Computed values

At the DFT (PBE) level, orthorhombic Ta$_2$O$_5$ in Cmmm ((100) biaxial strain, ε = +2%) (remark: doubtful) shows a direction-averaged hole mass m$_h$ (harmonic mean) of 2.365 m_0.
At the r2SCAN meta-GGA level, orthorhombic SnTi$_2$Ba$_3$O$_9$ in Cmmm ((001) in-plane biaxial strain of -3%, no out-of-plane cell relaxation) (remark: doubtful) shows a direction-averaged hole mass m$_h$ (harmonic mean) of 1.186 m_0.
According to DFT (PBEsol), Cd3SSe2 in Cm (-1% uniaxial strain along [001]) has a direction-averaged hole mass m$_h$ (harmonic mean) of 0.235 m_0, an elastic strain energy of 0.568 meV per atom and a longitudinal stress in uniaxial tension (+) or compression (−) of -0.587 GPa.
According to r2SCAN meta-GGA, orthorhombic HfZrPb$_2$O$_6$ in Pmm2 ((001) biaxial strain, ε = +2%) (remark: doubtful) has a direction-averaged hole mass m$_h$ (harmonic mean) of 0.650 m_0.
At the DFT-LDA level, tetragonal Al$_4$Sb$_2$AsP in P$\bar{4}$2m shows a direction-averaged hole mass m$_h$ (harmonic mean) of 0.187 m_0.
According to DFT (PBEsol), rhombohedral Sc$_2$O$_3$ in R$\bar{3}$c (remark: doubtful) has a direction-averaged hole mass m$_h$ (harmonic mean) of 1.337 m_0.
According to vdW-DF2, tetragonal TiBa$_3$O$_5$ in I4/mcm ((110) biaxial strain, ε = -1%) (remark: doubtful) has a direction-averaged hole mass m$_h$ (harmonic mean) of 1.317 m_0.
At the optB86b-vdW level, monoclinic Ge$_3$Si$_3$N$_8$ in Cc (remark: doubtful) shows a direction-averaged hole mass m$_h$ (harmonic mean) of 1.504 m_0.
According to TPSS, trigonal YLaO$_3$ in P3m1 ((0001) biaxial strain, ε = +2.4%) (remark: doubtful) has a direction-averaged hole mass m$_h$ (harmonic mean) of 1.227 m_0.
According to DFT (PBE), trigonal GeSi$_5$ in P3m1 (uniaxial ε_[0001] = +2%, ε$_⊥$ = 0) has a direction-averaged hole mass m$_h$ (harmonic mean) of 0.190 m_0, an elastic strain energy of 4.554 meV per atom and a longitudinal stress in uniaxial tension (+) or compression (−) of 3.489 GPa.
At the RPBE level, ordered InGa0.5Al0.5O3 in No. 146 (+3% equibiaxial strain in (0001)) shows a direction-averaged hole mass m$_h$ (harmonic mean) of 1.870 m_0, an elastic strain energy of 21.48 meV per atom and an average in-plane stress (σ$_{xx}$ + σ$_{yy}$)/2 (tensile > 0) of 9.839 GPa.
According to DFT (PBEsol), rhombohedral HfZn$_2$GeO$_6$ in R3 has a direction-averaged hole mass m$_h$ (harmonic mean) of 3.376 m_0.
According to PW91, orthorhombic In$_3$Sc$_5$N$_8$ in Pmm2 (uniaxially strained by +2.4% along [010]) (remark: doubtful) has a direction-averaged hole mass m$_h$ (harmonic mean) of 0.611 m_0.
According to DFT (PBEsol), monoclinic ScLiAs$_2$O$_7$ in C2 (uniaxial ε_[100] = +2.4%, ε$_⊥$ = 0) has a direction-averaged hole mass m$_h$ (harmonic mean) of 3.617 m_0, an elastic strain energy of 2.370 meV per atom and a longitudinal stress in uniaxial tension (+) or compression (−) of 2.902 GPa.
According to DFT (PBEsol), a 2D sheet of GaIn$_5$Te$_2$Se$_4$ (+1.5% equibiaxial in-plane strain) has a direction-averaged hole mass m$_h$ (harmonic mean) of 0.253 m_0, an elastic strain energy of 2.611 meV per atom and an avg. in-plane σ$_{2D}$ (tension > 0) of 0.954 N/m.
At the r2SCAN+rVV10 level, Bi3SbSeTe5 in Cm (remark: doubtful: the gap is so narrow that the bands may be inverted) shows a direction-averaged hole mass m$_h$ (harmonic mean) of 0.054 m_0.
According to r2SCAN meta-GGA, rhombohedral AlInSc$_2$O$_6$ in R3 ((0001) in-plane biaxial strain of +2%, no out-of-plane cell relaxation) (remark: doubtful) has a direction-averaged hole mass m$_h$ (harmonic mean) of 1.762 m_0.
At the DFT (PBEsol) level, SnSi3O8 in P3m1 (remark: doubtful) shows a direction-averaged hole mass m$_h$ (harmonic mean) of 2.084 m_0.
According to DFT (PBE), Pb2Nb2O7 in Fd-3m (-0.8% biaxial strain in the (001) plane) (remark: doubtful) has a direction-averaged hole mass m$_h$ (harmonic mean) of 1.865 m_0.
At the r2SCAN meta-GGA level, trigonal GaInN$_2$ in P3m1 shows a direction-averaged hole mass m$_h$ (harmonic mean) of 0.252 m_0.
According to DFT (PBE), trigonal YLa$_3$O$_6$ in P3m1 ((0001) biaxial strain, ε = +0.5%) (remark: doubtful) has a direction-averaged hole mass m$_h$ (harmonic mean) of 3.437 m_0.
At the r2SCAN+rVV10 level, Na3PaF8 in I4/mmm (remark: doubtful) shows a direction-averaged hole mass m$_h$ (harmonic mean) of 2.828 m_0.
At the WC level, SrPbTi2O6 in P4/mmm (-1% uniaxial strain along [001]) (remark: doubtful) shows a direction-averaged hole mass m$_h$ (harmonic mean) of 1.465 m_0.
According to DFT (PBEsol), monoclinic AlGa$_2$InSe$_6$ in Cm has a direction-averaged hole mass m$_h$ (harmonic mean) of 0.862 m_0.